Simulation summary

We ran rev-vdW-DF2 on an ordered monolayer of the phosphonic acid C6H7O3P (R-PO(OH)2 → RPO3H* + ½ H2, R = phenyl) on clean W(110) (3.54 molecules per nm², 1 per cell) (remark: this kind of calculation missed its lab check; such tilts were far too large) and found that its tilt of the tails from the surface normal is 37 degrees.
When an ordered monolayer of the phosphonic acid C12H24F3O3P (R-PO(OH)2 → RPO3H* + ½ H2, R = 12,12,12-trifluorododecyl) on clean Cu(111) (4.55 molecules per nm², 1 per cell) is calculated with rev-vdW-DF2 (remark: this kind of calculation missed its lab check; such tilts were far too large), the tilt of the tails from the surface normal is 38 degrees.